First-principles data

1. initially clean asymmetric-dimer Si(100)-p(2×2) with HCl added to a coverage of 6.8 × 10¹⁴ cm⁻², recoil ejection of H from the surface, single trajectory, H bonded to 1 surface Si atom and 1.87 Å lower than the highest atom, given 3.861 eV of kinetic energy along the outward normal, 1.18 nm² supercell, T = 0 K: r²SCAN molecular dynamics H height change z(2.1 fs) − z(0) 0.53 Å, H height change z(4.93 fs) − z(0) 1.05 Å, H height change z(9.61 fs) − z(0) 1.54 Å, H height change z(18.1 fs) − z(0) 2.03 Å, H height change z(29.1 fs) − z(0) 2.52 Å, H height change z(40.05 fs) − z(0) 3.02 Å